HgZn3S2Se2 (space group Pm) (+1% uniaxial strain along [100]) was studied in MACE-MPA-0 (machine-learned potential), where its atomic volume equals 23.7 Å^3/atom.

Ca2CuAuZn4Sn2 (space group Amm2) was studied in N12 (remark: doubtful: it relaxed to a cell whose proportions differ from the given one's by over 8%), where its atomic volume equals 20.2 Å^3/atom.

MgSnSe2 (space group R-3m) (at 2 GPa) was studied in r²SCAN+SOC, where its atomic volume equals 23.3 Å^3/atom.

MgTaRh2 (space group P4/mmm) was studied in OFR2, where its atomic volume equals 15.4 Å^3/atom.